Computed values

* SrGeN2 (Pbca): DFT (r2SCAN) electron mass (along a) 0.30 m_e, electron mass (along b) 0.31 m_e, electron mass (along c) 0.35 m_e
* K3La3TiS8 (R-3m): r2SCAN+rVV10 electron mass (in the ab plane) 1.3 m_e, electron mass (along c) 9.5 m_e
* La2SiAt2 (#164): r2SCAN+rVV10 electron mass (in the ab plane) 0.29 m_e, electron mass (along c) 1.5 m_e
* Ag2(SH)Cl (#99): r2SCAN+rVV10 electron mass (in the ab plane) 0.28 m_e, electron mass (along c) 0.82 m_e